At the GGA-PBE level, FeSb2 (Pnnm) (remark: doubtful) shows a DOS within ~0.2 eV of EF of 0.528 states/eV per atom.
According to TPSS, Pt2Bi (P4/nmm, tetragonal) has a DOS within ~0.2 eV of EF of 0.495 states/eV per atom.
At the LDA level, GaAlNAs (Pmm2, orthorhombic) (using the GaAlNP cell parameters) shows a DOS within ~0.2 eV of EF of 0.145 states/eV per atom.
According to revPBE, rhombohedral elemental antimony (R-3m, rhombohedral) (biaxial ε∥ = -3%, (10-10) plane) (remark: doubtful) has a DOS within ~0.2 eV of EF of 0.086 states/eV per atom.